First-principles data

## B2 TbAl
anisotropic Eliashberg theory in r2SCAN results
T<sub>c</sub> (anisotropic Eliashberg, r2SCAN): 0.0 K

## Ti2NbCN2 (R-3m)
anisotropic Eliashberg theory in r2SCAN results
T<sub>c</sub> (anisotropic Eliashberg, r2SCAN): 4.6 K

## zeta-Ti<sub>4</sub>N<sub>3</sub>
anisotropic Eliashberg theory in r2SCAN results
T<sub>c</sub> (anisotropic Eliashberg, r2SCAN): 2.9 K

## Ac<sub>3</sub>Os (#182)
anisotropic Eliashberg theory in r2SCAN results
T<sub>c</sub> (anisotropic Eliashberg, r2SCAN): 0.4 K